Calculated properties

1. monoclinic hafnium oxide [P2₁/c], tin-on-hafnium substitution paired with a niobium-on-hafnium substitution, lowest-energy configuration for each charge state: r²SCAN (remark: the supercell may bias an open shell's anisotropy; not checked against measurements) sensitivity of the defect formation energy to biaxial tensile strain in the (001) plane, charge state -2, electron chemical potential at the VBM -262 meV/%, slope of defect formation energy vs. tensile strain, uniaxial stress along [100], charge -2, Fermi level at the valence band edge -169 meV/%
2. gallium zinc oxide (amorphous, 1 Ga per 5 Zn), O atom (neighbours Zn at 1.94 Å (which has 4 O), Zn at 1.95 Å (4 O), Zn at 1.97 Å (4 O), Zn at 2.09 Å (4 O); 2.63 Å from the defect) at interstitial H (charge -1; as H on metal; nearest metals Zn at 1.8 Å, Zn at 1.8 Å, Zn at 2.6 Å, Zn at 2.8 Å and Zn at 2.8 Å): LAK ΔSCF on r2SCAN geometries (remark: not checked against measurements; a learned potential made the glass; usually not the lowest form at this charge; without the cell's charged background, about 0.2 eV higher per unit of positive charge) O 1s chemical shift in binding energy, referenced to the average of all O sites in the defect-free film -0.82 eV
3. gallium zinc oxide (amorphous, 1 Ga per 2 Zn), Zn atom (neighbours O at 1.92, 2.01 and 2.02 Å; H at 1.74 Å; nearest metal Zn at 2.60 Å; 1.74 Å from the defect) at an O vacancy holding one H (charge -1; as H on metal; the missing O was bonded to 1 Ga and 3 Zn; nearest metals Zn at 1.3 Å, Ga at 1.7 Å, Zn at 2.0 Å, Zn at 2.1 Å and Zn at 3.2 Å): r²SCAN (remark: such values missed their lab check; a learned potential made the glass; it may ionize in a larger cell; metals trap two of the electrons, and in HSE06 such forms are almost never as stable as charge +1) nuclear quadrupole coupling constant C_Q of ⁶⁷Zn -17.8 MHz, quadrupolar asymmetry parameter ηQ 0.89
4. ferroelectric Pca21-phase Hf₀.₅Zr₀.₅O₂ with uncompensated V_O (3.12% of O sites), (111)-oriented film at 0% epitaxial strain, biaxial, one Hf₁₆Zr₁₆O₆₂ special quasirandom structure, uniform switching through the Pbcm phase, oxygen ions passing through the cation planes: HSE06 on r2SCAN+rVV10 geometries computed bandgap (at the transition state) 2.7 eV
5. α-cristobalite SiO2(101) with 4.9 single silanols per nm², band of the O-H stretch of hydrogen-bonded OH bonded to Hf and Si (mixed with the O-H stretch of hydrogen-bonded OH bonded to Si; one mode per cell) at the reacting site after the step O-HfI3* + H2O → O-HfI2(OH)* + HI (earlier: HfI4 binds at O-H and loses I as HI), 1.6 nm² cell: GGA-PBEsol (remark: such values missed their lab check in r2SCAN+rVV10; the product may have lower forms) wave number (harmonic) 3087 cm⁻¹
6. clean TiN(100) slab, surface Ti atom (bonded to 5 N, and to Si of the adsorbate; level with the adsorbate-free surface's top heavy atom) beside the adsorbed product of the step SiH3(NiPr2) → SiH3* + NiPr2*, surface concentration Γ = 0.86 nm⁻²: r2SCAN on r2SCAN+rVV10 geometries (remark: the product may have lower forms) Bader atomic charge q(Ti) in the electronic ground state 1.80 e, final-state partial charge on Ti from Bader analysis, including the charge of the core hole 1.41 e
7. hafnon (hafnium silicate), cobalt-on-hafnium substitution, charge -2, spin 3/2, about Cs symmetry, nucleus: O with 1 Si at 1.60 Å, 1 Co at 2.05 Å and 1 Hf at 2.16 Å, 2.05 Å from the atom with the most spin: r2SCAN on HSE06 geometries (remark: in a test radical the isotropic part was over 25% off the all-electron value) ¹⁷O A_iso -18.1 MHz, uniaxial hyperfine constant b of the oxygen-17 nucleus (A∥ = a + 2b) -2.42 MHz
8. α-In₂Se₃-type Al₂Se₃ bilayer with AbBcA BaCcB stacking and the fourfold-coordinated cations of both layers away from the interface, registry given bottom first, anions in caps: HSE06 on r2SCAN+rVV10 geometries (remark: not checked against measurements) V_top − V_bottom (mean electrostatic potential at each layer's atoms) 10.9 mV
9. gas-phase formation of MoOBrCl₃ and HCl from MoOCl₄ and HBr by protonolysis: transition-state theory with Eckart tunneling on ωB97M-V//ωB97X-D3(BJ) (remark: this method missed its lab check on rates) log10 of the per-collision reaction probability at 100 °C in the high-pressure limit -9.9, log10 of the per-collision reaction probability at 200 °C in the high-pressure limit -8.7, log10 of the per-collision reaction probability at 300 °C in the high-pressure limit -7.8, log10 of the per-collision reaction probability at 400 °C in the high-pressure limit -7.2
10. MoCl₅ adsorption on fluorinated β-Ga₂O₃(010) (2.9 F_t and 8.7 F_br per nm²), non-dissociative adsorption, θ = 0.73 nm⁻²: r2SCAN+rVV10 (remark: the surface is metastable, as it has a lower form; at best metastable, as a reacted form is lower in r2SCAN+rVV10) adsorbate net charge from Bader analysis 0.15 e, vacuum level shift upon adsorption -0.96 eV, absolute net spin population of the adsorbate from Hirshfeld analysis 0.98 μB
11. elementary step SiH₃SiH₂SiH₂* → SiH₂SiH₂* + SiH₃* on CoSi₂(110) with mixed Co/Si termination: RPBE//rev-vdW-DF2 (remark: a bond is so stretched that an adsorbate may be little more than its pieces; the barrier may be far too high, as the path may not begin at the reactant's lowest pose; no saddle, as the path falls straight to the products) barrier along the proposed path, relative to the adsorbed reactant 0.47 eV
12. SiMe2(NMe2)2 adsorbed on bare β-Si3N4(0001), non-dissociative adsorption, θ = 0.67 nm⁻²: HSE06-D3//r2SCAN+rVV10 (remark: not checked against measurements; the surface is metastable, as it has a lower form; at best metastable, as a reacted form is lower in r2SCAN+rVV10) binding energy to the surface (negative if bound) -3.86 eV
13. indium gallium oxide (amorphous, 1 In per 1 Ga), Ga atom (bonded to 4 O; 3.70 Å from the defect) at interstitial H (charge +1; as a hydroxyl; nearest metals In at 2.7 Å, In at 2.7 Å, In at 2.8 Å, Ga at 3.0 Å and Ga at 3.4 Å): r²SCAN (remark: such values missed their lab check; a learned potential made the glass) ⁷¹Ga quadrupolar coupling constant C_Q -17.5 MHz, quadrupolar asymmetry parameter ηQ 0.67
14. Ru(0001), with a quarter layer of O in hcp hollows (2×2), gain peak (mostly the antisymmetric N-C stretch of CH3 bonded to N) in the infrared difference spectrum (after less before, reacting groups only, field normal to the surface, 20 cm-1 line width) of the step Ti(NMe2)4 → Ti(NMe2)3* + NMe2*, 1.0 nm² cell: r2SCAN+rVV10 (remark: such values missed their lab check in r2SCAN+rVV10; the product may have lower forms) wave number (harmonic) 1162 cm⁻¹
15. gallium zinc oxide (amorphous, 2 Ga per 1 Zn), O atom (bonded to 2 Ga and 1 Zn; 2.90 Å from the defect) at interstitial H (charge +1; as a hydroxyl; nearest metals Ga at 2.3 Å, Ga at 2.4 Å, Ga at 2.6 Å, Ga at 3.3 Å and Ga at 3.3 Å): HSE06 on r2SCAN geometries (remark: such values missed their lab check; a learned potential made the glass) ¹⁷O quadrupolar coupling constant C_Q 6.16 MHz
16. reaction H2* → 2 H* on Al-terminated γ-TiAl(110) precovered with 13.9 N per nm², A = 1.37 nm²: harmonic transition-state theory on RPBE//rev-vdW-DF2 (remark: the surface itself rearranges; the layer rearranges into a lower form than its reference; an adsorbed state may be short-lived; the layer has a lower arrangement that the search missed; counts from the reactant's rearranged layer; the top may be too high, as its layer is in a higher form than the reactant's; may include a further rebuilding of the surface; a lower path may have been missed) log₁₀ of the forward rate constant kf (s⁻¹) at 200 °C 11.6, log₁₀ of the forward rate constant kf (s⁻¹) at 300 °C 11.7, log₁₀ of the forward rate constant kf (s⁻¹) at 400 °C 11.8
17. copper [Fm-3m], Ag_Cu-B_i pair, supercell of 108 sites, pair distance 2.14 Å, 4 shared host neighbours, B with 5 neighbouring Cu: RPBE on rescaled r2SCAN geometries (remark: not checked against measurements; the lone B has another site of nearly the same energy) pair binding energy (positive when binding is favorable) -0.283 eV
18. (2×1)-reconstructed Si(100) surface with one NH₂/H pair on every dimer and all NH₂ on the same side of the row, etch step (*Si)2(*SiH)Si(NH2) + HCl(g) → (*Si)2SiCl(NH2) + *SiH2 (HCl breaking the Si-Si dimer bond), in-plane cell area of 1.18 nm²: HSE06-D3(BJ)//r2SCAN+rVV10 with a ωB97M-V cluster correction (remark: not checked against measurements; a proton is already shared or passed in the adsorbed state) energy of adsorption before reaction (negative = favourable) -0.88 eV
19. WCl5 adsorbed on hydroxylated wurtzite ZnO(0001), with 5.6 bridging OH per nm², coverage 0.92 per nm², intact: r2SCAN+rVV10 (remark: the slab has an unscreened polarization field; at best metastable, as a reacted form is lower in r2SCAN+rVV10; a bond of the surface opens) shortest bond from adsorbate Cl to surface Zn 2.33 Å, shortest bond from adsorbate W to surface O 1.75 Å, closest H···Cl hydrogen-bonding contact, surface O-H as donor 2.17 Å, largest change in W-Cl bond length on adsorption 0.282 Å
20. 4H-SiC [P63mc], Ge on Si's site next to a vacancy of C, 4H polytype, charge -2, on the C site with 4 Si at 1.89 Å and the Si site with 4 C at 1.89 to 1.90 Å, atom: Si with 3 C at 2.05 to 2.14 Å, 2 Si at 2.47 Å and 1 Ge at 2.55 Å, 1.3 Å from the defect: PBEsol ΔSCF on r2SCAN geometries (remark: such values missed their lab check; the frozen core may make Si's shifts 10 to 20% too large) Si 2p binding energy shift with respect to the corresponding site in the pristine bulk -1.20 eV, Si 2p core-level binding energy shift relative to the average over Si sites in the perfect crystal -1.17 eV
21. gaseous InCl2(OH), name: dichloro(hydroxo)indium: G0W0@ωB97X-D3(BJ)//ωB97X-D3(BJ) electron binding energy of occupied level 1, numbered downward from the highest with degenerate levels taken together 11.8 eV
22. alpha-alumina [R-3c], vacant oxygen site paired with a gallium-on-aluminum substitution, charge +1, spin 1/2, about C1 symmetry, nucleus: O with 3 Al at 1.84 to 1.97 Å and 1 Ga at 1.90 Å, 1.9 Å from the atom with the most spin: HSE (remark: this charge is never the stable one) ¹⁷O A_iso -19.3 MHz, uniaxial hyperfine constant b of the oxygen-17 nucleus (A∥ = a + 2b) -5.38 MHz, electric quadrupole interaction constant eQV_zz/h of O-17 2.94 MHz, electric field gradient asymmetry parameter 0.85, integrated spin magnetization in the atom's Voronoi volume 0.031 electrons, Ns↑ − Ns↓ in the atom's PAW sphere 0.002 electrons
23. amorphous SiOₓ with x = 1.75 (modelled as Si40O70), reaction Si-Si + NH3 → Si-NH2 + H-Si of one molecule with one Si-Si bond, at one 2.32 Å bond picked as typical, with the attacked Si bonded to 3 O and 1 Si, and the leaving Si to 2 O and 2 Si at angles of 106°, 106° and 117° to the bond, at the transition state: r2SCAN+rVV10 (remark: the glass is a bond-switching model; the search may have missed a lower form) imaginary normal-mode frequency with the remainder of the glass matrix immobilized 389 cm⁻¹, distance between the attacked and leaving Si atoms 3.42 Å, Si–N_mol distance at the attacked Si 1.77 Å, N(molecule)–H(transferred) distance 1.11 Å, distance d(Si–H) between the leaving and transferred atoms 1.85 Å
24. cubic diamond (carbon), substitutional cadmium, charge -1, spin 1/2, about C3v symmetry, nucleus: Cd with 12 C at 1.90 to 2.60 Å, part of the defect, 1.94 Å from the atom with the most spin: r2SCAN on HSE06 geometries (remark: the isotropic part lacks core polarization) A_iso(¹¹¹Cd) 310 MHz, b(¹¹¹Cd) [A∥ = a + 2b] -155 MHz
25. clean anatase TiO₂(101) surface, surface Ti atom (bonded to 5 O, and to S of the adsorbate; 0.8 Å below the adsorbate-free surface's top heavy atom) beside intact adsorbed BuSH, surface concentration Γ = 0.86 nm⁻²: r2SCAN+rVV10 minimum bond distance r_min(Ti–O) 1.84 Å, distance from Ti to its farthest bonded O neighbor 2.03 Å, interatomic distance of the Ti-S bond (substrate to adsorbate) 2.71 Å
26. ruthenium monosilicide [Pm-3m], rhenium diffusing by the vacancy mechanism, Si sublattice, paired with V_Si, rich limits at the elemental references or the onset of spontaneous vacancy formation, other compounds not considered: PBEsol on r2SCAN geometries (remark: the same calculation in r2SCAN missed its lab check; may not be converged with the cell's size; diffusion in real samples may be far faster) Q with thermal equilibrium vacancies (Ru-rich limit) 1.93 eV, Q with thermal equilibrium vacancies (Si-rich limit) 2.85 eV
27. ordered Mg₀.₇₅Cd₀.₂₅Te [P-43m], gallium-on-magnesium substitution, alloy with ordered site occupancies: r2SCAN+rVV10 (remark: this charge state isn't settled) shortest Ga–Te bond length, q = 0 2.81 Å, Ga dopant offset from the lattice site at q = 0 0.01 Å, shortest Ga–Te bond length, q = -1 2.87 Å, Ga dopant offset from the lattice site at q = -1 2.02 Å
28. ordered In₀.₂₅Al₀.₇₅P [P-43m], interstitial zinc atom, alloy with ordered site occupancies: r²SCAN shortest Zn–P bond length, q = +2 2.35 Å, shortest Zn–Al bond length, q = 0 2.52 Å
29. monoclinic zirconia [P2₁/c], silicon-on-zirconium substitution paired with a germanium-on-zirconium substitution, lowest-energy configuration for each charge state: DD-r2SCAN (remark: not checked against measurements) trap level Et − Ev (+/0) 1.22 eV, pressure coefficient of the (+1/0) transition level relative to the valence band maximum 10 meV/GPa, d(EC − ET)/dp, +1/0 level -8 meV/GPa
30. wurtzite aluminum nitride, magnesium-on-aluminum substitution paired with a germanium-on-aluminum substitution, charge +1, spin 1/2, about Cs symmetry, nucleus: Al with 4 N at 1.87 to 1.91 Å, 1.91 Å from the atom with the most spin: HSE (remark: the isotropic part lacks core polarization) smallest-magnitude principal value of the ²⁷Al hyperfine tensor -24.6 MHz, ²⁷Al principal hyperfine constant Aii (middle in magnitude) -27.5 MHz, largest-magnitude principal value of the ²⁷Al hyperfine tensor -28.6 MHz
31. In-Ga-Zn oxide (amorphous, 2:3:1 metal atomic ratio), Ga atom (bonded to 5 O; 3.25 Å from the defect) at an O vacancy with one H 2.1 Å away (charge -1; as H on metal; the missing O was bonded to 1 In and 2 Ga; the metals nearest to the vacant site are Ga at 1.6 Å, Ga at 1.6 Å, In at 2.3 Å, Ga at 3.5 Å and Ga at 3.8 Å): r²SCAN (remark: not checked against measurements; a learned potential made the glass; metals trap two of the electrons, and in HSE06 such forms are almost never as stable as charge +1; without the cell's charged background, about 0.2 eV higher per unit of positive charge; with the core hole its sign may differ) Ga 1s BE shift (initial state only) vs. mean Ga BE of the defect-free film 0.58 eV, change in the atom's initial-state Ga 1s binding energy on introducing the defect 0.08 eV
32. Si₀.₅Ge₀.₅(100) with Si–OH and Ge–H on every dimer, alternating sides along the dimer row, Hf atom (in C8H25HfN4; bonded to 4 N, and to O of the surface) of reacted Hf(NMe2)4 (turned into C8H25HfN4 (with H from the slab, on O)), surface concentration Γ = 0.82 nm⁻²: r2SCAN+rVV10 (remark: one random arrangement of the alloy; other products may be lower) minimum bond distance r_min(Hf–N) 2.04 Å, distance from Hf to its farthest bonded N neighbor 2.49 Å, adsorbate–surface Hf–O bond length 1.98 Å, vertical offset Δz from the highest non-H atom of the pre-adsorption surface 1.9 Å